{"formula": "Ir5Pt", "sg": "P4/mmm", "xc": "vdW-DF-cx", "mean density of states in a window of roughly ±0.4 eV centred on EF [states/eV per atom]": 1.068}
{"formula": "Sc3Ru2Ga", "sg": "P4/mmm", "xc": "optB88-vdW", "mean density of states in a window of roughly ±0.4 eV centred on EF [states/eV per atom]": 0.488}
{"formula": "Sn3Hg2PbS6", "sg": "P-31m", "xc": "DFT (PBEsol)", "mean density of states in a window of roughly ±0.4 eV centred on EF [states/eV per atom]": 0.263, "arithmetic mean of the Voigt and Reuss shear moduli [GPa]": 17.31, "Young's modulus (Voigt–Reuss–Hill average) [GPa]": 46.06, "highest Γ-point phonon frequency of the simulation cell [cm⁻¹]": 282.1, "Poisson's ratio (Hill)": 0.330, "longitudinal sound speed in the polycrystalline material [km/s]": 3.148}
{"formula": "ZnCuO2", "sg": "P4/mmm", "xc": "r2SCAN+rVV10", "mean density of states in a window of roughly ±0.4 eV centred on EF [states/eV per atom]": 0.362, "formation energy referenced to the Fm-3m phases of ZnO and CuO [meV/atom]": 0.588}
{"formula": "Pt3Ge2", "sg": "Cmcm", "xc": "DFT (PBEsol)", "mean density of states in a window of roughly ±0.4 eV centred on EF [states/eV per atom]": 0.384}
{"formula": "GeGa4STe6", "sg": "P-3m1", "xc": "rVV10", "mean density of states in a window of roughly ±0.4 eV centred on EF [states/eV per atom]": 0.489}
{"formula": "Hf2Mo3Cr", "sg": "R-3m", "xc": "hybrid DFT (HSE06)", "mean density of states in a window of roughly ±0.4 eV centred on EF [states/eV per atom]": 0.438}
{"formula": "Pt4Ni6LiAu", "sg": "I4/mmm", "case": "on the lattice of Pt4Pd6LiAu", "xc": "DFT (r2SCAN)", "mean density of states in a window of roughly ±0.4 eV centred on EF [states/eV per atom]": 1.021, "spin polarization near the Fermi level [%]": -66.56, "largest local magnetic moment (spin contribution) [μB]": 1.001}
{"formula": "Zn4Cu4As3P", "sg": "I4mm", "xc": "DFT (LDA)", "mean density of states in a window of roughly ±0.4 eV centred on EF [states/eV per atom]": 0.252}
{"formula": "Sc3HfZr2P6", "sg": "C2/m", "xc": "r2SCAN+rVV10+SOC", "mean density of states in a window of roughly ±0.4 eV centred on EF [states/eV per atom]": 0.344}
{"formula": "Ba2LaHfO6", "sg": "C2/m", "xc": "hybrid DFT (HSE06)", "remark": "doubtful: a missing or small moment may come from starting with too little spin, or none", "mean density of states in a window of roughly ±0.4 eV centred on EF [states/eV per atom]": 0.788}
{"formula": "Ni4NbWAl6", "sg": "C2/m", "case": "cell parameters taken from Ti4NbWAl6", "xc": "MS-PBEl", "remark": "doubtful: the average over energy may be far from the value at the Fermi level itself, and can even change the other way", "mean density of states in a window of roughly ±0.4 eV centred on EF [states/eV per atom]": 0.654}